Calculated properties

At the RPBE on r2SCAN geometries level, substitutional Hf on the Ta site in amorphous TaN (arithmetic mean over sites) (remark: not checked against measurements; a learned potential made the glass; some hops don't start from their lowest state; sites were chosen for an easy hop of the host's atom) shows a binding energy to a neighbouring Ta vacancy (positive if they attract) of 0.26 eV, a barrier to hop into a neighbouring Ta vacancy of 1.03 eV and an activation energy of the vacancy hop relative to Ta's own (barrier difference less binding) of -0.74 eV. According to ωB97M-V/SMD//B3LYP-D4, the first intermediate in the aqueous cleavage of the Si-O bond of Si(OSiH3)2(SiH3)-OSiH3 (a cluster model of silicon's native oxide) by HF with H3O⁺ (3 further explicit waters, etchant at 1 mol/L, its parts already together, associative path; at this point: adduct) has a Si-O Wiberg bond order (bond to the leaving group) of 0.67, an intrinsic atomic orbital charge on the central Si of 1.52 e, an intrinsic atomic orbital charge on the leaving O of -0.98 e and a Si-F Wiberg bond order (new bond) of 0.52. At the CCSD(T)//ωB97X-D3(BJ) level, the gas-phase dissociative electron attachment e⁻ + SiCl2(NEtMe) → SiCl(NEtMe) + Cl⁻ (remark: not checked against measurements) shows a thermochemical threshold energy at 0 K of -0.91 eV. According to HSE06 on r2SCAN geometries, a Ga atom (bonded to 4 O; 2.75 Å from the defect) at an O vacancy holding two H (charge 0; as two H on metals; the missing O was bonded to 3 In and 1 Ga; nearest metals Ga at 1.9 Å, In at 2.3 Å, In at 2.3 Å, In at 2.4 Å and In at 3.5 Å) in non-crystalline In–Ga–Zn oxide with [In]:[Ga]:[Zn] = 5:1:3 (remark: such values missed their lab check; a learned potential made the glass) has a quadrupole coupling C_Q of ⁷¹Ga of -9.5 MHz. According to r2SCAN, cleavage along a (100) plane doped with Bi at Si sites in silicon (Si) in No. 227 (bismuth sheet concentration 1.69/nm², equivalent to 1 in every 4 primitive planar cells, neutral supercell, split at an interlayer distance of 1.36 Å) (remark: not checked against measurements) has a change in the rigid work of separation per Bi atom (from the pure crystal's) of -3.79 eV, a peak traction (in rigid separation) of 29.2 GPa and a relative change in the peak traction (from the pure crystal's) of -13.5 %. At the HSE06 on r2SCAN geometries level, an O atom (bonded to 3 In and 1 Ga; 2.87 Å from the defect) at interstitial H (charge -1; as H on metal; nearest metals In at 1.8 Å, Ga at 1.9 Å, Ga at 3.2 Å, In at 3.3 Å and Ga at 3.7 Å) in amorphous indium-gallium oxide (1:2 In:Ga) (remark: such values missed their lab check; a learned potential made the glass; usually not the lowest form at this charge) shows a quadrupole coupling C_Q of ¹⁷O of -2.80 MHz. According to HSE06-D3(BJ)//r2SCAN+rVV10 with a ωB97M-V cluster correction, the etch step (*Ge)2GeCl2 + Cl(g) → (*Ge)GeCl3 + *Ge• (Cl• breaking the Ge-Ge back bond; once the site has reacted with 1 Cl2) on Ge(100) 2×1 with both atoms of every dimer bearing one Cl (surface area of 1.28 nm² per cell) (remark: not checked against measurements; includes the strain of a crowded layer; without the halogen atom's spin-orbit coupling) has an adsorption energy before reaction (negative if bound) of -0.24 eV. At the r2SCAN+rVV10 level, P42/nmc tetragonal ZrO2:(Y,F), Y on 3.12% of cation sites, F on 1.56% of anion sites (unstressed, disorder represented by a single Zr31YO63F quasirandom cell) (remark: this method missed its lab check) shows a mean static permittivity (at fixed strain) of 48.5, a lowest principal static permittivity (at fixed strain) of 18.4, a middle principal static permittivity (at fixed strain) of 61.5 and a highest principal static permittivity (at fixed strain) of 65.4.